Simulation summary

| Crystal | Symmetry | System | Theory | Result | expt. |
|---|---|---|---|---|---|
| Tc2Sc | Fd-3m | - | PBEsol | ω_log 15.1 meV; London penetration depth λL in the clean limit 52 nm; clean-limit coherence length 20 nm; superconducting gap variation over the Fermi surface 50 %; λ⟨ω²⟩ 348 meV² | - |
| FeZrSe | F-43m | - | r2SCAN, of the electrons alone | real part of the refractive index 4.422; birefringence 0.000 | - |
| TlKO2 | R-3m | - | G0W0 with spin-orbit coupling | calculated electronic band gap 2.19 eV | - |
| Al3PtIr2Zr3 | P-62m | - | PBEsol | magnetic moment per atom 0.00 Bohr magnetons per atom | - |
| TlCo2SbO6 | C2/m | temperature: 300 | Boltzmann equation in PET-MAD, on a structure that the potential relaxed and DFT didn't | orientationally averaged κph at T = 300 K from the BTE with MLIP force constants 11.24 W m-1 K-1; BTE-calculated κ_latt in the direction of easiest heat flow at 300 K (ML interatomic potential) 17.61 W m-1 K-1; lattice thermal conductivity along the least conductive direction at 300 K (BTE, machine-learned potential) 0.56 W m-1 K-1; ratio of maximum to minimum directional lattice thermal conductivity at 300 K from the Boltzmann transport equation with a machine learning interatomic potential 31.61; direction-averaged LTC in the isotopically pure limit at 300 K (MLP-based phonon BTE) 11.32 W m-1 K-1; mean frequency-normalised phonon linewidth at 300 K from MLIP-based Boltzmann transport 1.9 % | - |
| Y2KPS2 | P-3m1 | - | r2SCAN | crystal density 3.46 g/cm3; energy above the convex hull of competing phases 6 meV atom⁻¹; atomization energy per atom 5.14 eV atom⁻¹ | - |
| AgGa2 | Fm-3m | - | r2SCAN | magnetic moment per atom 0.00 Bohr magnetons per atom | - |
| TlICl2 | R-3m | - | r2SCAN+rVV10 | magnetic moment per atom 0.00 Bohr magnetons per atom | - |
| TlLiSe | P4/nmm | - | a calculation of effective masses (r2SCAN on HSE06's structure, without spin-orbit coupling) | smallest principal effective mass of holes 0.77 m_e; highest hole effective mass in any crystal direction 3.32 m_e; energy separation between the highest and second-highest valence bands at the VBM k-point 0.84 eV; minimum interband spacing to the next-higher band over near-edge electron states 2.99 eV; minimum splitting between the top two valence bands near the VBM 0.28 eV; mean m* of the heavier charge carrier (r²SCAN) 1.03 m_e | - |
| KH2PO4 | Fdd2 | - | r2SCAN+rVV10 | ΔEf -2.00 eV atom⁻¹ | KH2PO4 (I-42d): formation enthalpy = -1568.3 kJ/mol (298 K) |
| Co2CdO4 | Fd-3m | - | r2SCAN+U | atomic volume 10.4 Å^3/atom | - |
| In2RaO4 | Fd-3m | - | r2SCAN | maximum phonon frequency ω_max at the Gamma point (no NAC) 596 cm^-1; frequency of the most intense IR-active mode 318 cm^-1; relative contribution of the strongest band to the total infrared intensity 79 %; maximum IR mode intensity 3473 km/mol per formula unit; ΣI_IR/V (all modes) 37.74 km/mol per Å³ | - |